DFT results

## Ag2GeSSe2 (No. 36), silicon atom occupying a germanium lattice site (Si_Ge), 1/6 substitution
HSE06 results
calculated widest gap near the Fermi level: 1.195 eV
calculated gap between filled and empty levels: 1.195 eV

## Ga5P2Sb3(010) surface (No. 44), 10.3 Å thin film
HSEsol results
remark: doubtful: it includes the strain energy of another functional's geometry
surface energy: 0.62 J/m2

## ZrTiNb2N4 (No. 156), neutral titanium-site vacancy (V_Ti), 32-atom host supercell
r2SCAN results
density of states within about 0.4 eV of the Fermi level: 0.322 states/eV per atom

## Be2SnSiP4 (No. 82), gallium atom occupying a beryllium lattice site (Ga_Be) (site 1 of 2), 1/10 substitution
HSE06 results
calculated widest gap near the Fermi level: 1.551 eV
calculated gap between filled and empty levels: 0.000 eV

## Ni8Cu3 (No. 12)
PET-OMat-S (machine-learned potential) results
shear modulus (Hill average): 79.55 GPa
Young's modulus (Hill average): 209.4 GPa
Poisson's ratio (Hill average): 0.316
longitudinal speed of sound in a polycrystal: 5.714 km/s
transverse speed of sound in a polycrystal: 2.962 km/s
elastic Debye temperature: 444.0 K

## L12 TaRh3, antimony atom occupying a tantalum lattice site (Sb_Ta), 1/8 substitution
r2SCAN results
density of states within about 0.4 eV of the Fermi level: 0.583 states/eV per atom

## SrPd2InSi(100) surface (No. 129), 6.5 Å thin film
r²SCAN+SOC results
work function: 3.66 eV

## Mg3RuZn8 (P3m1), neutral Zn vacancy (site 1 of 4), 36-atom cell, from the pure elements
vdW-DF-cx results
remark: doubtful: it includes the strain energy of another functional's geometry
formation energy: 1.18 eV

## SrAuP (No. 36)
r2SCAN results
mean electron effective mass: 0.32 m_e

## Zr4NiCu (I422)
EAM (force field) results
volume: 17.9 Å³/atom

## Au8In3 (No. 12)
HSE12 results
density of states within about 0.4 eV of the Fermi level: 0.213 states/eV per atom

## ZrTiSe4 (P2/m)
HISS results
density of states within about 0.4 eV of the Fermi level: 0.017 states/eV per atom

## Hf2Au3, (110) surface slab, thickness ≈ 7 Å, Hg substituted for the outermost Au
rev-vdW-DF2 results
work function: 4.39 eV

## Pb4S3Se (No. 166), gallium atom occupying a lead lattice site (Ga_Pb) (next to 6 S), 1/16 substitution
HSE06 results
calculated widest gap near the Fermi level: 0.651 eV
calculated gap between filled and empty levels: 0.000 eV

## TaIrCo6 (No. 123)
EV93 results
density of states within about 0.4 eV of the Fermi level: 1.160 states/eV per atom
spin polarisation near the Fermi level: -35.55 %
largest spin moment on one atom: 1.468 μB

## Cu5Co2PtNi6 (No. 8)
PBEsol results
density of states within about 0.4 eV of the Fermi level: 1.157 states/eV per atom
spin polarisation near the Fermi level: -51.85 %
largest spin moment on one atom: 1.704 μB